Simulation summary

[DFT (r2SCAN)] EuMgPt (space group Pnma): net moment = 2.4 μB per atom
[DFT (r2SCAN)] Be3P2 (space group P42/nmc): density = 2.24 g/cm³, energy above competing phases = -91 meV/atom, cohesive energy = 3.97 eV/atom [measured: Be3P2 (cubic, Ia-3): density = 2.24 g/cm³ (298 K)]
[DFT (PBE)] bismuth sesquioxide (space group Fd-3m): energy of formation = -1.1 eV per atom [measured: Bi2O3 (P21/c): formation enthalpy = -577 kJ/mol (298 K)]
[DFT (r2SCAN)] diboron trioxide (space group Cc): energy of formation = -2.5 eV per atom [measured: B2O3 (phase not stated): formation enthalpy = -1273 kJ/mol (298 K)]
[DFT (r2SCAN)] BeCo2Ge2 (space group P-4c2): volume = 12 Å³ per atom
[r2SCAN+U+rVV10 fit to orders] Rb3Fe2Br2Cl7 (space group C2/m), transition: Néel: Curie-Weiss temperature by the fit to orders = -427 K, magnon bandwidth by the fit to orders = 33 meV, magnon speed by the fit to orders = 14.9 km/s
[DFT (PBE)] trirutile lithium hexafluorogermanate: net moment = 0.0 μB per atom
[r2SCAN linear response] TcWLi2O6 (space group R3), transition: Néel: Curie-Weiss temperature by linear response = -304 K, magnon bandwidth by linear response = 40 meV, magnon speed by linear response = 27.5 km/s
[DFT (r2SCAN)] GaLi2 (space group Cmcm): shear modulus = 31 GPa, Young's modulus = 72 GPa
[DFT (r2SCAN)] La3SbO5H (space group R3m): density = 5.79 g/cm³, energy above competing phases = 21 meV/atom, cohesive energy = 6.02 eV/atom
[r2SCAN+U] SnCrCsCl6 (space group F-43m): volume = 30 Å³ per atom
[r2SCAN+rVV10] CuBiSe2 (space group R-3m): shear modulus = 19 GPa, Young's modulus = 53 GPa
[r2SCAN+rVV10] Hg3Li2S4 (space group C2/m): density = 6.62 g/cm³, energy above competing phases = 59 meV/atom, cohesive energy = 2.58 eV/atom
[r2SCAN+U] nickel(II) aluminate (space group Imma): calculated band gap = 3.0 eV [measured: NiAl2O4 (spinel, Fd-3m): optical gap = 3.34 eV (ceramic, 298 K, direct-transition plot, UV-Vis absorption)]
[r2SCAN+U] Li2SrCrO4 (space group I-42m): calculated band gap = 2.4 eV
[DFT (PBE)] Li3CuO2(O2) (space group Cmcm): calculated band gap = 0.0 eV